0.25 ML O(fcc)/Ir(111)-(2×2), surface O atom (bonded to Ir, and to Ti of the adsorbate; 0.8 Å above the adsorbate-free surface's top heavy atom) beside reacted TiBr4 (split into Br3Ti (on Ir and O) and Br (on Ir)), coverage 0.98 per nm² by r2SCAN+rVV10 (remark: other products may be lower) => bond length O-Ir 2.03 Å, bond length O-Ti (to the adsorbate) 1.76 Å